Simulation summary

Task: estimate the LAK on r2SCAN geometries result for an O atom (bonded to 1 In, 1 Ga and 2 Zn; 2.97 Å from the defect) at an O vacancy holding one H (charge -1; as H on metal; the missing O was bonded to 3 In and 1 Ga; nearest metals Ga at 1.5 Å, Zn at 1.9 Å, Ga at 2.2 Å, Zn at 3.2 Å and Ga at 3.3 Å) in amorphous InGaZnO4 (remark: such values missed their lab check; a learned potential made the glass; metals trap two of the electrons, and in HSE06 such forms are almost never as stable as charge +1).
Answer: ¹⁷O quadrupolar coupling constant C_Q -2.40 MHz